formula & symmetry & case & method & (+/0) level relative to the valence band maximum [eV] & dε(+1/0)/dP, referenced to the VBM [meV/GPa] & d(E$_C$ − E$_T$)/dp, +1/0 level [meV/GPa] & measured \\
\hline
diamond cubic Si & Fd-3m & interstitial Os, in its lowest form at each charge & DD-r2SCAN & 0.29 & -4 & -13 & Si (Fd-3m): defect level above the valence band 0.3 eV (for Os, donor, probably interstitial) \\